crystal; case; theory; remark; binding energy (positive if they attract) (Fermi level at the host's own trapped hole's level) [eV]
monoclinic hafnium oxide; Mg-Ca pair (Mg_Hf–Ca_Hf); hybrid DFT (HSE06); "the host may rearrange around Ca_Hf–Mg_Hf(0); the host may rearrange around Ca_Hf(0); the host may rearrange around Mg_Hf(+2)"; 0.52